[rev-vdW-DF2] SiH3_ads on molybdenum (111) (remark: this method missed its lab check): formation energy with SiH4(g) and H2(g) as reference states = -2.60 eV
[HSE06] F_O in amorphous In-Ga-Zn-O (In:Ga:Zn = 3:1:1), at an O site originally bonded to Ga at 2.00 Å, In at 2.19 Å, In at 2.32 Å, In at 2.34 Å, Fermi level at the conduction band minimum, against ½F2 and ½O2 (remark: a learned potential made the glass; not checked against measurements; one site in one model): charged-state formation energy (q = +1) = -1.22 eV, charged-state formation energy (q = -1) = 0.26 eV